Y4PdBr5 [C2/m] was studied in optB86b-vdW (remark: the crystal is unstable), where its energy to give off solid Br equals 1.63 eV per Br atom.
Within r²SCAN+D4, Lu3TeS2Br3 [P21/m] (remark: the crystal is unstable) is found to have an energy to give off solid Br of 2.24 eV per Br atom.
HfSeBr₂ [C2/m, #12] was studied in rev-vdW-DF2 (remark: the crystal is unstable), where its energy to give off solid Br equals 1.49 eV per Br atom.
Within optB86b-vdW, PdSe₆Br₂ [P1̄, #2] (remark: the crystal is unstable) is found to have an energy to give off solid Br of -0.05 eV per Br atom.
SnBa₅Br₆ [C2/m, #12] was studied in r²SCAN+rVV10 (remark: the crystal is unstable), where its energy to give off solid Br equals 3.65 eV per Br atom.
Cs2AgPdBr5 [P4/mmm] was studied in r²SCAN+rVV10, where its energy to give off solid Br equals 0.73 eV per Br atom and its mass that the first step gives off as Br equals 25.4 %.
Within r²SCAN+rVV10, FeLiBr₄ [P2₁/c, #14] is found to have an energy to give off solid Br of 0.59 eV per Br atom and a mass that the first step gives off as Br of 7.0 %.
MgCsBr₃ [P6₃/mmc, #194] was studied in r²SCAN+rVV10, where its energy to give off solid Br equals 2.71 eV per Br atom and its mass that the first step gives off as Br equals 40.3 %.
PdCsBr₃ [Pm3̄m, #221] was studied in optB86b-vdW, where its energy to give off solid Br equals 0.63 eV per Br atom.
Within r²SCAN+rVV10, BiTe2Br4 [P-1] (remark: the crystal is unstable) is found to have an energy to give off solid Br of 0.42 eV per Br atom.